compound & space group & case & functional & remark & result \\
\hline
gas-phase reaction Hf(N(CH3)2)4 + cyclo[NHSiH2NHSiH2] → Hf(cyclo[NSiH2NHSiH2])(N(CH3)2)3 + HN(CH3)2 & - & second reactant: a molecular model of a silazane ring of two Si; surface modeled: silicon nitride & ωB97M-V//ωB97X-D3(BJ) & not checked against measurements; a structure keeps a stray imaginary mode & reaction enthalpy at 298 K -33.2 kJ/mol; Gibbs energy of reaction at 100 °C and 1 bar -36.1 kJ/mol; Gibbs energy of reaction at 200 °C and 1 bar -36.7 kJ/mol; Gibbs energy of reaction at 300 °C and 1 bar -37.2 kJ/mol; Gibbs energy of reaction at 400 °C and 1 bar -37.6 kJ/mol \\
titanium monosilicide (TiSi) & Pnma & B$_{\mathrm{i}}$, B$_{2}$H$_{6}$/H$_{2}$ atmosphere at 1 bar per gas, in the absence of compound formation & r²SCAN+rVV10 on rescaled r²SCAN geometries & not checked against measurements & log10 of the solubility in B atoms per host atom (100 °C) -12.1; log10 of the solubility in B atoms per host atom (400 °C) -4.6 \\
silica (SiO$_{2}$) & P3$_{1}$21 & α-quartz structure, uniaxial tension along [10$\bar{1}$1], all other stress components relaxed & r²SCAN & the indices depend on the axes' setting, which may be turned 180° about c from the usual one & volume change (at 1% tensile strain) 0.7 %; volume change (at 2.5% tensile strain) 1.6 %; volume change (at 5% tensile strain) 3.4 %; volume change (at 7.5% tensile strain) 4.6 %; volume change (at 8.8% tensile strain) 4.8 %; volume change (at 10% tensile strain) 4.9 % \\
solid Sc(hfac)3 & - & P$\bar{3}$ molecular solid, 6 f.u. in each primitive cell, hypothetical packing borrowed from the analogous molybdenum compound & r²SCAN-D4//rev-vdW-DF2 & the same calculation in rev-vdW-DF2 missed its lab check on differences between like compounds & static sublimation energy (no vibrations) 130.8 kJ/mol; sublimation enthalpy at 298 K 125.2 kJ/mol; D4 dispersion part of the static sublimation energy 80.4 kJ/mol \\
clean (111) facet of Cu & - & reaction Si(nBu)(OH)3 → C4H11O3Si* + H* (by C-H scission; Si(nBu)(OH)3 = butyltrihydroxysilane), supercell area of 0.88 nm² & optB88-vdW//r²SCAN+rVV10 & not checked against measurements & reaction energy (from the separated reactants to the adsorbed products, with the surface annealed) 0.07 eV \\
Fe_3/m-HfO$_{2}$($\bar{1}$11) (clean surface) & - & lowest-lying isomer found, unreacted with the support & GGA-PBEsol & the same calculation in r2SCAN+rVV10 missed its lab check & energy per atom relative to the bulk metal 2.25 eV; binding energy per atom against free atoms (positive if bound) 3.41 eV \\
silver (Ag) & Fm$\bar{3}$m & vacancy-trapped oxygen, nearest neighbors of O: 4 Ag & r²SCAN & rough, from a coarse k-mesh & relaxation volume -5.5 Å³ \\
Si dangling bond (backed by three N) near the interface of SiO2 on Si3N4 & - & 6.8 Å into the amorphous Si3N4 from interface 1, Fermi level at the VBM of amorphous Si3N4, against H2 molecules & r²SCAN & one site in one model; a nearby site is lower; a lower state of another sort isn't counted; not checked against measurements & formation energy from the H-passivated site (charge 0) 1.46 eV \\
Al(C$_{2}$H$_{5}$)Br* dissociation to Al(C$_{2}$H$_{5}$)* + Br* on the Al$_{3}$Sc(111) surface exposing both Al and Sc & - & - & optB88-vdW//rev-vdW-DF2 & the same calculation in rev-vdW-DF2 missed its lab check & activation barrier from the adsorbed reactant 0.11 eV \\
thermal rhodium ALD on Rh(211) with CpRh(ethylene)2 pulsed first and HCOOH second & - & doses: 10 Pa for 2 s then 100 Pa for 10 s, with 5 s purges & a mean-field microkinetic model on optB88-vdW//rev-vdW-DF2 (worse than guessing on published processes) & this model missed its lab check; every site acts as a step edge in the model; the precursor already loosens a ligand as it lands; the model has no sink for the precursor's carbon, so any that stays limits growth; no growth of Rh, with solid C favoured; that may be false, as this functional puts deposition too far uphill; not yet steady & net Rh growth per cycle (200 °C) 0.00 atoms/nm² \\
gas-phase dissociation WMe⁻ → W + CH3⁻ & - & - & ωB97M-V//ωB97X-D3(BJ) & not checked against measurements; a ground state's spin is unsure & dissociation energy at 0 K 3.57 eV \\
wurtzite-structure AlN containing 16.7 at.% zinc and 16.7 at.% silicon relative to total cations & - & (0001) growth plane, -3% biaxial strain, disorder represented by a single quasi-random Al$_{32}$Zn$_{8}$Si$_{8}$N$_{48}$ supercell & r²SCAN+rVV10 & - & effective coordination number of N 3.7; mean bond length of N 1.841 Å \\
H-terminated Si(100)-(2×1), one H per surface dimer atom & - & reaction Ru(PhEt)(Et-chd) → Ru(PhEt)* + Et-chd (Ru(PhEt)(Et-chd) = (1-ethyl-1,4-cyclohexadiene)(ethylbenzene)ruthenium), 1.18 nm² periodic slab, gas held at 10 Pa & transition-state theory on HSE06-D3(BJ)//r²SCAN+rVV10 & r2SCAN+rVV10 missed its lab check on sticking probabilities; a lower path may exist; from a constrained structure, not a true saddle; other bonds change too; with estimated vibrations & log10 of the net rate per site in s⁻¹, ignoring competing reactions (150 °C) -1.0; log10 of the net rate per site in s⁻¹, ignoring competing reactions (250 °C) -1.6; log10 of the net rate per site in s⁻¹, ignoring competing reactions (350 °C) -2.0; log10 of the net rate per site in s⁻¹, ignoring competing reactions (450 °C) -2.2 \\
Ge–H bond rupture by H2O attack on the Ge model cluster GeH(GeH$_{3}$)F–H in liquid water & - & pure water, 3 explicit water molecules added, via the associative pathway & ωB97M-V/C-PCM//B3LYP-D4 & this method missed its lab check; no saddle was found, so a constrained structure stands in for it & Gibbs energy of the first transition state relative to the separated reactants (Ge-O forms, 25 °C) 31.6 kJ/mol \\
amorphous In-Ga-Zn oxide (In:Ga:Zn = 1:3:6) & - & O atom (bonded to 2 In, 1 Ga and 1 Zn; 3.34 Å from the defect) at an O vacancy holding two H (charge +2; as one H on metal and a hydroxyl; the missing O was bonded to 1 In, 1 Ga and 1 Zn; nearest metals Ga at 2.1 Å, Zn at 2.5 Å, In at 2.7 Å, Zn at 3.3 Å and Ga at 3.5 Å) & r²SCAN & not checked against measurements; a learned potential made the glass; without the cell's charged background, about 0.2 eV higher per unit of positive charge; with the core hole its sign may differ & initial-state O 1s binding-energy shift (relative to its element's mean in the defect-free film) 0.40 eV; initial-state O 1s binding-energy shift (relative to the same atom without the defect) 0.35 eV \\
slab model of the orthorhombic Pca21 ZrO$_{2}$ (100) surface (free-standing, 6 cation layers) & - & polar c axis, coverage of 2 HF per 26 Å² on each face & r²SCAN+rVV10 & the same calculation in HSE06 missed its lab check; sensitive to the arrangement of H; the k-mesh can miss a band edge & ionisation energy (from the bulk band edge, mean of both faces) 7.61 eV \\
a-GaZnO (Ga:Zn = 2:1) & - & O atom (bonded to 3 Ga; 3.60 Å from the defect) at interstitial H (charge +1; as a hydroxyl; nearest metals Ga at 2.2 Å, Ga at 2.3 Å, Ga at 2.6 Å, Ga at 2.8 Å and Ga at 3.4 Å) & LAK on r²SCAN geometries & such values missed their lab check; a learned potential made the glass & quadrupole coupling C_Q of ¹⁷O 4.36 MHz \\
lone Sr atom on free-standing graphene with a triangular tetravacancy (central C and its three neighbours missing) singly H-terminated at its 6 rim sites & - & adatom at its binding site & r²SCAN+rVV10 & - & Bader charge of Sr 1.56 e; Hirshfeld moment of Sr 0.00 μB; net spin moment 0 μB; shortest Sr-C distance 2.60 Å \\
tetragonal (P42/nmc) Hf0.5Zr0.5O2 with Ce on 6.25% of the cation sites & - & clamped to the polar phase's (001) plane at -3% biaxial strain, in its own lowest orientation, one quasi-random Hf15Zr15Ce2O64 cell & DFT-LDA & the same calculation in r2SCAN+rVV10 missed its lab check & mean static permittivity (at fixed strain) 36.9; static permittivity normal to the film (at fixed strain, with its fourfold axis along the film's normal) 20.1; lowest principal static permittivity (at fixed strain) 20.1; middle principal static permittivity (at fixed strain) 40.5; highest principal static permittivity (at fixed strain) 50.2 \\
gas-phase dissociative electron attachment e⁻ + Ti(MeCp)F3 → TiF3 + MeCp⁻ & - & - & r²SCAN-D4//ωB97X-D3(BJ) & not checked against measurements & thermochemical threshold energy at 0 K 1.76 eV \\
reaction CH3* → CH2* + H* on Si-terminated ZrSi2(021) (axes c < a < b) & - & - & RPBE//rev-vdW-DF2 & - & activation barrier from the adsorbed reactant 1.14 eV \\
wurtzite beryllium oxide & P6$_{3}$mc & Mo$_{\mathrm{Be}}$ & DD-RSH-CAM & not converged with the cell's size; less sure for a partly filled d or f shell; the host's gap may be too wide & transition level above valence band (-3/-4) 10.19 eV; transition level below conduction band (-3/-4) 1.48 eV \\
amorphous 1:3:2 indium-gallium-zinc oxide & - & O atom (neighbours Ga at 1.83 Å (which has 3 O), Ga at 1.87 Å (4 O), Zn at 1.99 Å (4 O); 2.79 Å from the defect) at an O vacancy (charge +1; the missing O was bonded to 3 Ga; nearest metals Ga at 1.7 Å, Ga at 1.7 Å, Zn at 3.1 Å, Ga at 3.3 Å and Zn at 3.3 Å) & LAK on r²SCAN geometries & a learned potential made the glass; this form is never the stable one in HSE06 & net s spin on the atom (in its PAW sphere) 0.004 electrons; net p spin on the atom (in its PAW sphere) 0.054 electrons \\
anatase (titanium dioxide) & - & Mn$_{\mathrm{i}}$ & r²SCAN with HSE06 band edges & a lower state may be missing; a further charge may be stable & lowest stable charge 1 e \\